Formula	Case	Method	Remark	Result
the aqueous cleavage of the Si-N bond of SiF3-NH2 (a cluster model of silicon nitride) by H3PO4	3 further explicit waters, etchant at 1 mol/L, associative path	ωB97M-V/SMD//B3LYP-D4	this method missed its lab check; no saddle was found, so a constrained structure stands in for it	Eel(TS1, Si-O formation) − Eel(separated reactants) -27.5 kJ mol⁻¹
aqueous cleavage of the Si-P bond of SiH2(OH)-PH2 (a cluster model of phosphorus-doped silicon) by HF2⁻	1 M etchant, 3 more waters treated explicitly, associative channel	ωB97M-V/SMD//B3LYP-D4	this method missed its lab check; no saddle was found, so a constrained structure stands in for it	Eel(TS1, Si-F formation) − Eel(separated reactants) -0.9 kJ mol⁻¹
aqueous cleavage of the As-O bond of As(OH)2-OAs(OH)2 (a cluster model of the native oxide of a III-V compound of As) by F⁻	1 M etchant, 3 more waters treated explicitly, associative channel	ωB97M-V/SMD//B3LYP-D4	this method missed its lab check; the vibrations don't confirm a saddle	Eel(TS1, As-F formation) − Eel(separated reactants) -17.8 kJ mol⁻¹
the aqueous cleavage of the Si-H bond of SiHF2-H by HF2⁻	3 further explicit waters, etchant at 1 mol/L, associative path	ωB97M-V/SMD//B3LYP-D4	this method missed its lab check; no saddle was found, so a constrained structure stands in for it	Eel(TS1, Si-F formation) − Eel(separated reactants) -18.1 kJ mol⁻¹